Computed values

1. IrGeP(100) surface (space group #31), film 10.1 angstroms in thickness: GAM E$_{vac}$ − E$_F$ 4.62 eV
2. Co$_5$Pt$_6$Cu, thin (010)-oriented layer, t$_{film}$ ≈ 11 Å, surface ∥ parent {110}_tet: HISS (remark: doubtful: the cells may be in different spin or electronic states, so their differences needn't come from the stated change) net magnetization 1.12 Bohr magnetons per atom
3. Au$_3$TaSeS$_3$ (space group #160): GGA-PBEsol bulk modulus 40 GPa
4. WMo$_2$Se$_6$ (space group #8), 2D slab, 1-layer: HSE06@PBE calculated lowest direct band-gap energy E$_{dir}$ 1.968 eV
5. VMnCoSi (space group F-43m): PET-OMat-S (machine-learned potential) ΔH$_f$ -0.49 eV/atom
6. GeAsSe, Si on the As site (SiAs) in a sheet, 1-in-12 replacement: HSE06 hybrid DFT (remark: doubtful: the step to a band edge, which was taken from another method's bands, may not hold here) calculated largest energy gap near the Fermi level 1.104 eV
7. TaTe$_2$, 2D slab: r²SCAN+D3(BJ)-ATM E$_{vac}$ − E$_F$ 5.00 eV
8. Fe$_3$Pt$_2$Ni (space group #123): HSE06 hybrid DFT (remark: doubtful: it includes the strain energy of another functional's geometry) ΔH$_f$ -0.39 eV/atom